| Formula | Symmetry | Case | Theory | Remark | Result | experiment |
|---|---|---|---|---|---|---|
| WC-type ZrSe | - | (101̄0) surface plane | r2SCAN meta-GGA | - | surface energy 1.49 J/m2 | - |
| Ag₂CdSiS₄ | I4̄2m | - | Boltzmann equation in r²SCAN | - | share of the lattice thermal conductivity that is tunnelling between modes at 300 K by the Boltzmann equation in r2SCAN 25.89 %; ratio of the best direction's lattice thermal conductivity to the worst's at 300 K by the Boltzmann equation in r2SCAN 1.36; lattice thermal conductivity in its worst direction at 300 K by the Boltzmann equation in r2SCAN 0.49 W/(m K); mean width of the phonons, as a share of their frequency, at 300 K by the Boltzmann equation in r2SCAN 6.44 %; mean lattice thermal conductivity at 300 K by the Boltzmann equation in r2SCAN 0.61 W/(m K) | - |
| Ca₄MnTiO₈ | P1̄ | - | r²SCAN+U | - | formation energy -3.09 eV/atom | - |
| Sc₃MgAu₄ | Im3̄m | (211) surface plane | r²SCAN+rVV10 | - | surface energy 1.48 J/m2 | - |
| MgZn2-type ThMn₂ | - | - | r2SCAN meta-GGA | - | bulk modulus 61 GPa | - |
| La₂IrAu | P2₁/m | - | r2SCAN meta-GGA | - | ratio of the second-greatest to the greatest of the three principal plasma energies 0.95; share of sunlight that a flat surface absorbs 47 %; transmittance of daylight through a film 10 nm thick 25 %; plasmonic quality −ε1/ε2 at 350 nm 0.232; reflectance at 350 nm 53 %; contrast of the reflectance between polarisations at 350 nm 8 points | - |
| NbCoSi | Pnma | (210) surface plane, ISPIN = 1 | r2SCAN meta-GGA | - | surface energy 2.68 J/m2 | - |
| NiMnO2F2 | P2/c | - | r²SCAN+U | - | free path beyond which half of the heat is carried at 300 K by the Boltzmann equation in r2SCAN+U 40.9 nm; share of the heat-carrying phonons' scattering that is by four-phonon collisions at 300 K by the Boltzmann equation in r2SCAN+U 4.7 % | - |
| nickel(II) selenate | Cmcm | - | Boltzmann equation in the hybrid HSE06 | without scattering by spins | ratio of the best direction's lattice thermal conductivity to the worst's at 300 K by the Boltzmann equation in HSE06 1.45; lattice thermal conductivity in its worst direction at 300 K by the Boltzmann equation in HSE06 6.55 W/(m K); mean lattice thermal conductivity at 300 K by the Boltzmann equation in HSE06 8.02 W/(m K) | - |
| manganese(IV) oxide | I4/m | temperature: 300 | Boltzmann equation in PBEsol | without scattering by spins | mean lattice thermal conductivity at 300 K by the Boltzmann equation in PBEsol 47.67 W/(m K); lattice thermal conductivity in its worst direction at 300 K by the Boltzmann equation in PBEsol 30.99 W/(m K); ratio of the best direction's lattice thermal conductivity to the worst's at 300 K by the Boltzmann equation in PBEsol 2.62 | thermal conductivity = 0.65 W/(m K) (α, 300 K, n-type, hydrothermally synthesized sample) |
| Y₄Co₃Cu | Pmm2 | - | GGA-PBEsol | the magnetic order is undecided | net magnetic moment 0.00 μB/atom | - |
| chalcopyrite zinc silicon diarsenide | - | - | Boltzmann equation in r²SCAN | - | share of the lattice thermal conductivity that is tunnelling between modes at 300 K by the Boltzmann equation in r2SCAN 0.72 %; ratio of the best direction's lattice thermal conductivity to the worst's at 300 K by the Boltzmann equation in r2SCAN 1.08; lattice thermal conductivity in its worst direction at 300 K by the Boltzmann equation in r2SCAN 20.90 W/(m K); mean width of the phonons, as a share of their frequency, in r2SCAN at 300 K 0.5 %; mean lattice thermal conductivity at 300 K by the Boltzmann equation in r2SCAN 22.01 W/(m K) | thermal conductivity = 0.14 W/(cm K) (300 K) |